- Co3Al2Si (No. 123): r2SCAN meta-GGA average atomic basin volume of cobalt from Bader analysis 15.3 Å3, average atomic basin volume of aluminum from Bader analysis 4.9 Å3, average atomic basin volume of silicon from Bader analysis 10.4 Å3
- LaHfPd2 (No. 166): r2SCAN meta-GGA Hf quadrupolar coupling magnitude 3494 MHz, highest NQR transition frequency for Hf 749 MHz, electric field gradient Vzz at Pd 3.29 ×10²¹ V/m², EFG asymmetry parameter η at the Pd site 0.00, Pd quadrupolar coupling magnitude 52.5 MHz, highest NQR transition frequency for Pd 15.8 MHz